DFT results

Sc2InGa2N5 (R-3m), +0.75% biaxial strain in the (0001) plane | PET-MAD-S 1.6 (machine-learned potential) | V/N: 11 Å³/atom
LiAgCuSe2 (C2/m) | DFT (LDA) (remark: doubtful: it includes the strain energy of another functional's geometry) | ΔEf: -0.2 eV atom⁻¹